Computed values

[PBEsol on HSE06 geometries] hexagonal GaN, Zn atom occupying a Ga lattice site adjacent to a Cd atom occupying a Ga lattice site, charge 0, spin 1, about C1 symmetry, nucleus: Zn with 4 N at 2.00 to 2.02 Å, part of the defect, 2.02 Å from the atom with the most spin (remark: the isotropic part lacks core polarization): ⁶⁷Zn isotropic hyperfine interaction A_iso = -11.1 MHz, axial component (A∥ − A_iso)/2 of the ⁶⁷Zn hyperfine tensor = -2.42 MHz
[r2SCAN on HSE06 geometries] B4 ZnO, Zn vacancy adjacent to a Li atom occupying a Zn lattice site, charge -1, spin 1, about C1 symmetry, nucleus: Zn with 4 O at 1.95 to 1.97 Å, 1.97 Å from the atom with the most spin, the higher in isotropic coupling's size of 2 such (remark: the isotropic part lacks core polarization): ⁶⁷Zn isotropic hyperfine interaction A_iso = -11.9 MHz, axial component (A∥ − A_iso)/2 of the ⁶⁷Zn hyperfine tensor = -1.20 MHz
[HSE06] indium gallium zinc oxide (InGaZnO4) (P2/m), Tc atom occupying a Ga lattice site, Ga and Zn ordered in rows, charge 0, spin 2, about Cs symmetry, nucleus: Zn with 4 O at 1.97 to 2.03 Å, 3.14 Å from the atom with the most spin, mean of 2 alike (remark: the isotropic part lacks core polarization): ⁶⁷Zn isotropic hyperfine interaction A_iso = 2.52 MHz, axial component (A∥ − A_iso)/2 of the ⁶⁷Zn hyperfine tensor = 0.16 MHz
[HSE06] A-La2O3, Zn atom occupying a La lattice site, charge +2, spin 3/2, about C3v symmetry, nucleus: Zn with 4 O at 2.00 to 2.06 Å, part of the defect, 3.36 Å from the atom with the most spin (remark: a lower, rearranged state exists; the ground state is unsure; the isotropic part lacks core polarization): ⁶⁷Zn isotropic hyperfine interaction A_iso = -2.13 MHz, axial component (A∥ − A_iso)/2 of the ⁶⁷Zn hyperfine tensor = 0.04 MHz
[DD-PBE0 on HSE06 geometries] tetragonal rutile SnO2, Zn atom occupying a Sn lattice site adjacent to a Zn atom occupying a Sn lattice site, charge -3, spin 1/2, about Cs symmetry, nucleus: Zn with 6 O at 2.01 to 2.15 Å, part of the defect, 2.15 Å from the atom with the most spin (remark: the isotropic part lacks core polarization): ⁶⁷Zn isotropic hyperfine interaction A_iso = -8.39 MHz, axial component (A∥ − A_iso)/2 of the ⁶⁷Zn hyperfine tensor = -0.44 MHz